Computed values

With DFT (PBEsol), we obtain for MoPtB2 in Pnma, No. 62 a formation energy per atom of -0.31 eV/atom.
Calculations on AlIrLi2 in I4/mmm, No. 139 with SG4 yield a formation energy per atom of -0.25 eV/atom.
Calculations on TlIrS2 in P6_3/mmc, No. 194 with PET-OMat-S (machine-learned potential) yield a formation energy per atom of -0.34 eV/atom.
With TPSS, we obtain for WMoO6 in Cmmm (remark: doubtful: it includes the strain energy of another functional's geometry) a formation energy per atom of -1.92 eV/atom.
Calculations on CaZn2As2 in P4/nmm, No. 129 with r2SCAN meta-GGA yield a formation energy per atom of -0.50 eV/atom.
With rSCAN, we obtain for Pb2CoNbO6 in Fm-3m, No. 225 a formation energy per atom of -1.84 eV/atom.
With PET-OMat-S (machine-learned potential), we obtain for WRh3 in P6_3/mmc, No. 194 a formation energy per atom of -0.30 eV/atom.
Calculations on GeSc2Se2Te2 in R-3m with LAK (remark: doubtful: it includes the strain energy of another functional's geometry) yield a formation energy per atom of -0.56 eV/atom.